DFT results

Q: What does HISS give for a dangling bond of N3≡Ga• type near the SiO2 interface with both polar faces of GaN (0.7 Å into the GaN from interface 1, the Ga face, (0001), of GaN against SiO2, total charge 0, reaction: among the atoms of Ga• + HF, a step that breaks Ga-O, Ga-F, Ga-O and O-H and forms Ga-F and H-H) (remark: one path at one site in one model; a more direct path may be much lower; an end point may not be fully relaxed; may include a change elsewhere in the stack; more than one step, with one saddle converged; not checked against measurements)?
A: The energy at the top of the minimum-energy path relative to the unreacted neutral dangling bond and isolated HF is 0.18 eV.